Task: estimate the r2SCAN with HSE06 band edges result for sulfur substituting for oxygen in rutile stannic oxide in P4_2/mnm (using elemental reference phases for the atomic chemical potentials) (remark: not checked against measurements).
Answer: formation energy (EF = Eg/2) 4.44 eV and defect charge state q (EF at midgap) 0.00 e

Task: estimate the r2SCAN with HSE06 band edges result for nickel substituting for aluminum in 2H-aluminum nitride (using elemental reference phases for the atomic chemical potentials) (remark: not checked against measurements).
Answer: formation energy (EF = Eg/2) 4.84 eV and defect charge state q (EF at midgap) -1 e